rutile SnO2 (space group P4_2/mnm), Nb_Sn-In_Sn, charge +1, spin 1/2, about Cs symmetry, nucleus: Sn with 6 O at 2.05 to 2.08 Å, 4.77 Å from the atom with the most spin, mean of 2 alike by r2SCAN on HSE06 geometries (remark: the isotropic part lacks core polarization) -> a_iso(¹¹⁹Sn) 28.7 MHz, anisotropic ¹¹⁹Sn hyperfine coupling constant b (A∥ = a + 2b) -0.41 MHz
zinc-blende GaAs (space group F-43m), Sn on Ga's site next to a vacancy of As, charge +1, spin 1/2, about Cs symmetry, nucleus: Sn with 3 As at 2.71 to 2.73 Å, part of the defect, 3.32 Å from the atom with the most spin by PBEsol on HSE06 geometries (remark: this charge is never the stable one; the isotropic part lacks core polarization) -> a_iso(¹¹⁹Sn) -2151 MHz, anisotropic ¹¹⁹Sn hyperfine coupling constant b (A∥ = a + 2b) -32.2 MHz
beta-Ga2O3 (space group C2/m), Sn_Ga-C_O, charge 0, spin 1/2, on the Ga site with 6 O at a mean 2.00 Å and the O site with 3 Ga at a mean 1.87 Å, about Cs symmetry, nucleus: Sn with 1 C at 2.01 Å and 5 O at 2.05 to 2.18 Å, part of the defect, 2.01 Å from the atom with the most spin by HSE06 (remark: this charge is never the stable one; the isotropic part lacks core polarization) -> a_iso(¹¹⁹Sn) 697 MHz, anisotropic ¹¹⁹Sn hyperfine coupling constant b (A∥ = a + 2b) -21.4 MHz
low quartz (SiO2), Sn_Si-Sn_Si, charge -1, spin 1/2, about C1 symmetry, nucleus: Sn with 4 O at 1.94 to 2.03 Å, part of the defect, 2.03 Å from the atom with the most spin by PBEsol on HSE06 geometries (remark: a lower, rearranged state exists; the isotropic part lacks core polarization) -> a_iso(¹¹⁹Sn) -4876 MHz, anisotropic ¹¹⁹Sn hyperfine coupling constant b (A∥ = a + 2b) -89.8 MHz